Simulation summary

Within r²SCAN+rVV10, a free-standing (101) film of 5 cation layers cut from tetragonal (P42/nmc) Hf0.5Zr0.5O2 (indexed on a 3.6 × 3.6 × 5.2 Å cell, Hf and Zr in alternate planes, with 5 H2O taken up on each face per 45 Å² cell) (remark: not checked against measurements; it may have no barrier to the lower form; some molecules are loosely bound and turn easily; sensitive to the arrangement of H; only metastable) is found to have a vacuum-level difference ΔE_vac between the two sides (absolute value) of 0.89 eV. Within LDA on r²SCAN+rVV10 geometries, a free-standing rock-salt (Fm-3m) MgO(100) slab with 8 cation layers (2×2 slab, coverage of 4 HF per 35 Å² on each face) (remark: not checked against measurements; sensitive to the arrangement of H) is found to have a vacuum-level difference ΔE_vac between the two sides (absolute value) of 0.00 eV. Within LDA on r²SCAN+rVV10 geometries, a freestanding HfO2 membrane with (110) faces and 6 cation layers, derived from the tetragonal P42/nmc polymorph (indexing cell 3.6 Å × 3.6 Å × 5.2 Å, NH3 uptake of 1 per 26 Å² per side) (remark: not checked against measurements; it may have no barrier to the lower form; sensitive to the arrangement of H; only metastable) is found to have a vacuum-level difference ΔE_vac between the two sides (absolute value) of 0.02 eV.